{"formula": "ordered InSb0.5P0.5", "sg": "I-42d", "xc": "HSE06", "enthalpy of formation [eV atom⁻¹]": -0.3}
{"formula": "Sc6GaS4", "sg": "Cmcm", "xc": "PBEsol", "rigidity modulus [GPa]": 48, "Young's modulus of elasticity [GPa]": 124}
{"formula": "NdAg3Te3", "sg": "R-3", "xc": "HSE06", "remark": "4f levels left out", "calculated minimum direct energy gap [eV]": 1.80, "calculated band gap in the presence of spin-orbit coupling [eV]": 1.40}
{"formula": "Zn8GaSi7Sb16", "sg": "I-4", "case": "(211) slab", "xc": "r2SCAN", "E_surf [J m-2]": 0.7}
{"formula": "Cd2ZnTe3", "sg": "Cc", "case": "(101) slab", "xc": "r2SCAN+rVV10", "E_surf [J m-2]": 0.4}
{"formula": "P (phosphorus)", "sg": "C2/m", "xc": "r2SCAN+rVV10", "remark": "no self-trapped carrier was found", "self-trapping energy of the electron polaron [eV]": 0.00}
{"formula": "calcium metagermanate perovskite", "sg": "Pnma", "case": "neutral missing oxygen atom, O-rich", "xc": "r2SCAN", "defect formation enthalpy ΔH_f [eV]": 4.9}
{"formula": "CoSi4", "sg": "I4/mmm", "case": "(101) slab, no spin", "xc": "r2SCAN", "E_vac − E_F [eV]": 4.8}
{"formula": "Nb3NiSi3", "sg": "C2/m", "case": "(113) surface, no spin", "xc": "PBEsol", "E_surf [J m-2]": 2.1}
{"formula": "BaRuO4", "sg": "P21/c", "xc": "r2SCAN", "volume per atom [Å3/atom]": 17}
{"formula": "Lu2W3O12", "sg": "Pbcn", "case": "interstitial Na", "xc": "r2SCAN", "binding energy of a single interstitial Na atom [eV]": 0.18, "single-Na insertion potential [V]": 0.18, "volume change on inserting one Na atom [Å^3]": 2.1, "net cell magnetic moment change ΔM for one added Na atom [Bohr magnetons]": 1}
{"formula": "GeSb2S4", "sg": "R3m", "xc": "HSE06", "calculated bandgap [eV]": 0.2}